Computed values

PET-OMat-S (machine-learned potential) run on PtPdSi [P4/nmm] finished: formation energy per atom = -0.64 eV atom⁻¹
MACE-MPA-0 (machine-learned potential) run on LiAgP2 [Cc] (remark: doubtful) finished: compression modulus = 47 GPa
PBEsol run on OsRuAl4 [Pmc21], 1 + 1 superlattice finished: computed band gap E_g = 0.00 eV
r2SCAN run on ZrTaV2Ge2 [P4mm] finished: DOS within ~0.4 eV of E_F = 0.440 states/eV per atom
PBEsol run on PdGa [Pm-3m] finished: compression modulus = 160 GPa
PBEsol run on delafossite CuAlO2 [R-3m] finished: electron effective mass = 0.69 mₑ
HSE12s run on ordered In2Te0.5S0.5 [Amm2] finished: computed band gap E_g = 0.00 eV
HSE06 run on Sc2NAs [R-3m] finished: DOS within ~0.4 eV of E_F = 0.172 states/eV per atom